First-principles data

crystal, symmetry, case, method, remark, result
(110) surface of diamond covered with hydrogen except at the reaction site, -, "reaction PH3(g) → PH2* + H* (dissociative adsorption) at two bonded surface atoms (bare C and bare C), surface supercell of 1.07 nm²", rev-vdW-DF2//r2SCAN+rVV10, r2SCAN+rVV10 missed its lab check on barriers, activation barrier (from the adsorbed state) 0.30 eV; transition-state energy (relative to the separated reactants) 0.05 eV; reverse barrier 2.32 eV; overall barrier (largest rise from any state to a later one) 0.30 eV
Aurivillius-phase SrBi2Ta2O9, Cmc21, Pt on Ta's site, HSE06, -, "distance from the Pt atom to its nearest neighbour, O (charge 0) 1.89 Å; displacement of the Pt atom from the lattice site (charge 0) 0.10 Å; distance from the Pt atom to its nearest neighbour, O (charge -1) 1.98 Å; displacement of the Pt atom from the lattice site (charge -1) 0.10 Å; distance from the Pt atom to its nearest neighbour, O (charge -3) 2.00 Å; displacement of the Pt atom from the lattice site (charge -3) 0.05 Å"
alpha-quartz GeO2, -, iron interstitial defect, DD-RSH-CAM, -, "distance from the Fe atom to its nearest neighbour, O (charge +4) 1.80 Å; distance from the Fe atom to its nearest neighbour, O (charge +3) 2.00 Å; distance from the Fe atom to its nearest neighbour, O (charge +2) 2.00 Å; distance from the Fe atom to its nearest neighbour, O (charge 0) 1.88 Å; distance from the Fe atom to its nearest neighbour, O (charge -2) 1.97 Å"
a-In–Ga–Zn–O with cation ratio In:Ga:Zn = 5:1:6, -, "In atom (neighbours O at 2.14, 2.18, 2.19 and 2.21 Å; H at 1.88 Å; nearest metal In at 3.10 Å; 1.88 Å from the defect) at an O vacancy with one H 3.5 Å away (charge 0; as H on metal; the missing O was bonded to 3 In; the metals nearest to the vacant site are In at 2.0 Å, In at 2.3 Å, In at 2.5 Å, In at 2.8 Å and Zn at 3.4 Å)", HSE06 on r2SCAN geometries, a learned potential made the glass; it may ionize in a larger cell; this form is never the stable one in HSE06, net s spin on the atom (in its PAW sphere) 0.006 electrons; net p spin on the atom (in its PAW sphere) 0.006 electrons; net d spin on the atom (in its PAW sphere) 0.003 electrons
"SiHCl3/NiSi(010) (Ni/Si-terminated, axis convention b < a < c)", -, -, rev-vdW-DF2, "some starts fell apart, so it may be short-lived", shortest bond from adsorbate Cl to surface Ni 2.29 Å; shortest bond from adsorbate Si to surface Si 2.37 Å; shortest bond from adsorbate H to surface Si 1.64 Å; longest Cl-Si bond length within the adsorbate 2.29 Å; Si-H bond length within the adsorbate 1.74 Å
Si2H6 adsorbed on Si-terminated tetragonal MoSi2(112) precovered with 1.8 C6H6 per nm², -, 1.65 nm² cell, rev-vdW-DF2, this method missed its lab check on clean surfaces; the clean surface's cell may differ in width, change in adsorption energy from the clean surface (positive if weaker) -0.12 eV
"Ge(111), with one H on each top Ge atom", -, "etch step (*Ge)GeF3 + HCl(g) → *GeH + GeClF3(g) (HCl breaking the last Ge-Ge back bond; once the site has reacted with 2 HF), 1.25 nm² cell", r2SCAN+rVV10, "its k-points omit Γ, so the gap may be too wide; may include the relief of strain in an etched pit", "highest occupied level of the slab (after the step, with any gaseous product gone, relative to vacuum) -4.71 eV; lowest unoccupied level of the slab (after the step, with any gaseous product gone, relative to vacuum) -3.15 eV"
a free-standing (100) film of 6 cation layers cut from polar orthorhombic (Pca21) Hf0.5Zr0.5O2, -, "polar axis c, Hf and Zr in alternate planes, 1×2 cell, bare, doped with 1 Ta for Hf and 1 N for O per 51 Å² cell, dopants in the outermost cation layer at the face with the lower vacuum level before doping", r2SCAN+rVV10, not checked against measurements; the doped film is only metastable, shortest distance from Ta to N 1.91 Å; mean change in the bond vectors far from the dopants 0.01 Å
β-phase Si3N4 (0001) surface with areal densities of 6.0 NH2/nm² and 6.0 NH/nm², -, "band of the free N-H stretch of hydrogen-bonded NH2 bonded to Hf and Si (one mode per cell) at the reacting site before the step N-HfCl(NH2)2* + NH3 → N-Hf(NH2)3* + HCl (earlier: HfCl4 binds at N-H and loses Cl as HCl, then NH3 replaces the grafted group's Cl with NH2, releasing HCl (twice)), simulation cell of 1.5 nm²", r2SCAN+rVV10, -, mean length of the stretching bonds 1.019 Å; Cartesian force constant between the bond's two atoms (along the bond) 39.2 eV/Å²
monoclinic ZrO2, P21/c, "Ir on Zr's site, charge +3, spin 2, about C1 symmetry, nucleus: O with 1 Ir at 1.86 Å and 2 Zr at 2.20 to 2.26 Å, 1.86 Å from the atom with the most spin", HSE06, -, isotropic ¹⁷O hyperfine coupling a -6.52 MHz; axial ¹⁷O hyperfine coupling b (A∥ = a + 2b) 6.59 MHz; quadrupole coupling eQVzz/h of ¹⁷O -5.08 MHz; field-gradient asymmetry η 0.13; net spin on the atom (in its Voronoi cell) 0.302 electrons; net s spin on the atom (in its PAW sphere) 0.005 electrons
4H-SiC, P63mc, "Cl on C's site next to P on Si's site, 4H polytype, charge +2, on the C site with 4 Si at 1.89 Å and the Si site with 4 C at 1.89 to 1.90 Å, atom: P with 3 C at 1.80 to 1.81 Å and 2 Si at 2.42 to 2.44 Å, part of the defect", PBEsol ΔSCF on r2SCAN geometries, "such values missed their lab check, which had only other elements", core-level P 2p binding-energy shift (relative to P on Si's site at charge +1) -1.43 eV
isolated Ta adatom at the A step of stepped Re(0001) (square microfacet), -, -, PBEsol, the same calculation in r2SCAN+rVV10 missed its lab check on metal adatoms, "adsorption energy at the step's foot, from the free atom (negative if bound) -9.310 eV"